Cl-covered monoclinic HfO2(-111) with 2.3 terminal (on-top) and 6.9 bridging Cl per nm², one impact of a neutral 25 eV Ar atom, incident along the normal, aimed at a point 0.1 Å from the middle of the widest gap between the top atoms, on a line that passes 0.14 Å from O 0.6 Å below the top and 1.89 Å from Hf 0.1 Å below the top, slab at 0 K by r2SCAN molecular dynamics (remark: not checked against measurements; one trajectory, not a mean) => exit angle of the reflected Ar (from the normal) 9 degrees, scattering angle of the reflected Ar (from its incident direction) 171 degrees